Computed values

When the (100) surface of Ti2VC3 [I4/mmm] (4.5 Å film) is calculated with PBEsol, the surface energy per unit area is 3.82 J m⁻².
We ran AM05 on a neutral B interstitial in Zr2Co2Al [Immm] (30-atom cell) and found that its density of electronic states g(E) within roughly 0.4 eV on either side of the Fermi level is 0.860 states/eV per atom.
We ran r2SCAN on Si substituting for As in Cs2RbAsF6 [Fm-3m] (1 in 4) and found that its a is 9.430 Å, its average distance from the dopant site to its 6 nearest neighbors is 1.710 Å and its ΔV/V (per-atom volumes) is -0.051 %.
When the Mn-Co-Ir-Ni compound Mn₂CoIrNi₅ [No. 8] is calculated with MACE-MPA-0 (machine-learned potential), the E_f is -0.06 eV atom⁻¹.
When the Tb-Ti-Ga compound TbTi₂Ga₄ [No. 139] is calculated with r2SCAN, the density of electronic states g(E) within roughly 0.2 eV on either side of the Fermi level is 1.256 states/eV per atom, the spin polarization near EF is -62.97 % and the maximum spin magnetic moment on a single atom is 6.061 μ_B.
We ran MVS on NbMo2Si6 [C222] and found that its density of electronic states g(E) within roughly 0.4 eV on either side of the Fermi level is 0.238 states/eV per atom.
When the (100) facet of PdFeOTe [No. 129] (7.7-Å-thick slab) is calculated with PBEsol, the magnetic moment per atom is 0.78 μB per atom.
When the Mn-Ga-Al compound MnGaAl₂ [No. 139] is calculated with SOGGA, the density of electronic states g(E) within roughly 0.2 eV on either side of the Fermi level is 0.346 states/eV per atom, the Fermi velocity averaged over the Fermi surface is 3.951 10⁵ m/s, the spin polarization near EF is 57.13 % and the maximum spin magnetic moment on a single atom is 2.054 μ_B.
We ran N12 on the (100) facet of ordered Sr₀.₅Ca₀.₅Te₂ [No. 125] (6.8-Å-thick slab) and found that its calculated energy gap is 1.27 eV.
We ran r2SCAN on the (010) facet of In₂HfSiO₇ [No. 8] (8.8-Å-thick slab) and found that its ionization potential is 7.15 eV.
We ran MACE-MPA-0+D3(BJ) (machine-learned potential) on Mo₂SSe₂Te [No. 187] and found that its Hill-averaged shear modulus GH is 29.32 GPa, its VRH-averaged elastic modulus E is 74.46 GPa, its elastic stiffness constant C11 is 168.0 GPa, its elastic stiffness constant C12 is 34.39 GPa, its elastic stiffness constant C13 is 19.20 GPa and its elastic stiffness constant C33 is 62.15 GPa.
We ran r2SCAN on Mn₂CoO₆ (manganese cobalt oxide) [No. 12] (remark: not the ground state; doubtful: it includes the strain energy of another functional's geometry) and found that its E_f is -1.62 eV atom⁻¹.
We ran r2SCAN on BiSb₂As₅Te₆ [No. 6] and found that its E_f is 0.00 eV atom⁻¹.
When the neutral V(O) defect (next to 2 Mn and 2 Nb) in Nb₆Mn₃O₁₁ (niobium manganese oxide) [No. 164] (calculated in a cell of 40 atoms) is calculated with CAM-B3LYP (remark: not the ground state), the calculated widest gap in the density of states around EF is 3.824 eV, the calculated ε(lowest unoccupied) − ε(highest occupied) is 3.824 eV, the total magnetization of the cell is 30 μ_B and the maximum spin magnetic moment on a single atom is 4.414 μ_B.
When the (001) facet of InGaAl₂O₆ (indium gallium aluminum oxide) [No. 15] (10.4-Å-thick slab) is calculated with HSE06, the ionization potential is 7.94 eV.
We ran PBEsol on the Al(Ge) defect in Cs₂GeF₂Cl₄ [No. 139] (1 out of 4) (remark: doubtful) and found that its total magnetization of the cell is 0.444 μ_B and its maximum spin magnetic moment on a single atom is 0.045 μ_B.
When a neutral Pt vacancy in Sc4Pt2AgCu [R-3m] (32-atom cell, from the pure elements) is calculated with PBEsol, the energy of formation is 3.30 eV.
When the (112̄0) facet of K-Cd-Bi compound K₄CdBi₂ [No. 166] (12.2-Å-thick slab) is calculated with LDA, the calculated minimum direct band gap is 0.314 eV.
When Li substituting for Na in Fr2NaTlCl6 [Fm-3m] (1 in 4) is calculated with rMS-RPBEl (remark: doubtful: it includes the strain energy of another functional's geometry), the substitution energy is 0.36 eV.
When the neutral V(Ca) defect in Ca₂MgPt₇P₃ (calcium magnesium platinum phosphide) [No. 119] (calculated in a cell of 26 atoms) is calculated with HISS, the density of electronic states g(E) within roughly 0.4 eV on either side of the Fermi level is 0.258 states/eV per atom.
When the Ta-V-Fe-Ir compound Ta₂V₄FeIr [No. 6] is calculated with r²SCAN+rVV10, the E_f is -0.24 eV atom⁻¹.
We ran r²SCAN+D3(BJ) on a sheet of Li₂PdI₆ (lithium palladium iodide) [No. 162] (2-layer) and found that its cleaving energy is 0.20 J m⁻².
We ran r2SCAN on SmRh2B2C [I4/mmm] and found that its density of electronic states g(E) within roughly 0.2 eV on either side of the Fermi level is 0.551 states/eV per atom, its spin polarization near EF is 34.06 % and its maximum spin magnetic moment on a single atom is 5.265 μ_B.
We ran PBEsol+D3(BJ) on the Sb(Se) defect (next to 4 La and 1 Se) in LaSe₂ (lanthanum selenide) [No. 12] (1 out of 16) (remark: doubtful: it includes the strain energy of another functional's geometry) and found that its substitution energy is 2.27 eV.
We ran r2SCAN on the Sc-Hf-Zn-In compound ScHfZnIn [No. 99] and found that its density of electronic states g(E) within roughly 0.4 eV on either side of the Fermi level is 0.687 states/eV per atom.
When TiTaNb₂C₃ (titanium tantalum niobium carbide) [No. 160] is calculated with r²SCAN+D3(BJ), the density of electronic states g(E) within roughly 0.4 eV on either side of the Fermi level is 0.417 states/eV per atom.
We ran TM on the (112̄0) facet of RaCd₂As₂ (radium cadmium arsenide) [No. 164] (9.1-Å-thick slab) (remark: doubtful: it includes the strain energy of another functional's geometry) and found that its surface energy per unit area is 0.60 J m⁻².
When the (101̄1) facet of Zr-Mn compound Zr₆Mn₇ [No. 166] (8.4-Å-thick slab) is calculated with MACE-MPA-0 (machine-learned potential), the surface energy per unit area is 1.88 J m⁻².
When the (112̄0) facet of MgZn₃Se₃Te [No. 156] (10.3-Å-thick slab) is calculated with HSE06, the E_vac − E_CBM is 3.36 eV.
When the W(Sb) defect in SnSb₂Te₄ [No. 166] (1 out of 8) is calculated with r2SCAN, the total magnetization of the cell is 3 μ_B and the maximum spin magnetic moment on a single atom is 2.014 μ_B.
We ran PET-OMAD-S (machine-learned potential) on the (11-20) surface of Be2Hf [P6/mmm] (15.1 Å film) and found that its surface energy per unit area is 2.42 J m⁻².
When the Ca-La-Ru compound CaLa₂Ru [No. 12] is calculated with r2SCAN, the density of electronic states g(E) within roughly 0.2 eV on either side of the Fermi level is 0.731 states/eV per atom.